First-principles data

r2SCAN+rVV10 predicts that RhCoTiSi (space group #65) has a near-Fermi-level density of states (DOS, window half-width ≈ 0.4 eV) of 0.600 states/eV per atom.
PBEsol gives AlCoRuZr (space group #216) a ΔHf of -0.62 eV atom⁻¹.
TPSS predicts that CuBa₂H₆ (space group #139) has a near-Fermi-level density of states (DOS, window half-width ≈ 0.2 eV) of 0.156 states/eV per atom.
rigid-ion Morse (force field) predicts that calcium zirconate (CaZrO₃) (space group #127) has a single-crystal elastic constant C44 of 80.95 GPa, an isotropic Poisson ratio (VRH) of 0.266, an isotropic aggregate VP of 8.341 km/s, a polycrystalline transverse sound velocity of 4.713 km/s and a Debye characteristic temperature from elastic data of 657.8 K.
HSE06 predicts that AlMnB (space group #12) (remark: without LO-TO splitting) has a highest phonon wavenumber at q = 0 (without LO–TO splitting) of 977 cm-1.
In experiments on unstrained AlPt (P213), the density is 12.8 g/cm³ (X-ray). r2SCAN gives FeSi-type AlPt (-2.4% uniaxial strain along [001]) a ρ_calc of 12.82 g/cm³, an average distance from each atom to its closest neighbor of 2.557 Å, a smallest first-neighbour distance of platinum of 2.557 Å, a distance from platinum to the furthest atom in its first coordination sphere of 2.629 Å and an average transverse strain of 0.784 %.
rVV10 gives C₁₆H₆F₄N₂O₂ (space group #14) (at 6 GPa) a computed Eg^dir of 0.892 eV.
LDA (VWN) predicts that Fe₂USi₂ (space group #139) (+2.25% biaxial strain in the (001) plane, other dimensions held) has a near-Fermi-level density of states (DOS, window half-width ≈ 0.2 eV) of 0.899 states/eV per atom, a spin polarisation of the electronic states near the Fermi level of -1.81 % and a maximum site-projected spin moment of 0.326 μ_B.
HSE06 predicts that ZnCa (space group #221) has a near-Fermi-level density of states (DOS, window half-width ≈ 0.2 eV) of 0.611 states/eV per atom, a Fermi velocity averaged over the Fermi surface of 7.434 10⁵ m/s, a shear modulus (VRH average) of 23.44 GPa, a VRH-averaged elastic modulus E of 56.47 GPa, a single-crystal elastic constant C11 of 52.84 GPa and a single-crystal elastic constant C12 of 21.41 GPa.
r2SCAN gives Nb₅Te₄ (space group #87) (-0.5% biaxial strain in the (001) plane) a near-Fermi-level density of states (DOS, window half-width ≈ 0.2 eV) of 0.581 states/eV per atom, a strain energy per atom of 0.652 meV atom⁻¹ and a ⟨σ∥⟩ (tension positive) of -0.810 GPa.
r2SCAN+D3(BJ) gives C₅H₇N₃O₃ (space group #14) (at 2 GPa) a c of 10.82 Å, a ρ_calc of 1.765 g/cm³, an average distance from each atom to its closest neighbor of 1.177 Å, a smallest first-neighbour distance of hydrogen of 1.079 Å, a distance from hydrogen to the furthest atom in its first coordination sphere of 1.088 Å and a volume change of -9.613 %.
SevenNet-0+D3(BJ) (machine-learned potential) predicts that Hf₂N₂Se (space group #71) has a cell volume per atom of 17.3 Å³ per atom.
r2SCAN+D3(BJ) gives C₁₈H₁₂N₄ (space group #2) (at 1 GPa) a computed Eg^dir of 1.526 eV.
r2SCAN gives Cu₃AgPd₂ (space group #139) a near-Fermi-level density of states (DOS, window half-width ≈ 0.4 eV) of 0.266 states/eV per atom, a shear modulus (VRH average) of 42.63 GPa, a VRH-averaged elastic modulus E of 117.3 GPa, a single-crystal elastic constant C11 of 258.3 GPa, a single-crystal elastic constant C12 of 64.65 GPa and a single-crystal elastic constant C13 of 147.4 GPa.
r2SCAN gives Pt₄Rh₅ (space group #139) a ΔHf of -0.02 eV atom⁻¹.
r2SCAN predicts that LiNbO3-type ZnGeO3 (space group R3c) has a conduction-band effective mass of 0.25 m_0.